First-principles data

O2* on PF3-precovered Ir(111), 2.9 PF3 nm⁻², A = 1.03 nm² | rev-vdW-DF2 | shortest bond from adsorbate O to surface Ir: 1.98 Å | O-O bond length within the adsorbate: 1.41 Å
crystalline GaF3 (space group R-3c), etch reaction GaF3(s) + CH4(g) → GaF2(CH3)(g) + HF(g) | HSE06-D3(BJ)//r2SCAN+rVV10 (remark: only r2SCAN+rVV10 has a lab check's verdict) | overall reaction energy per atom removed: 2.98 eV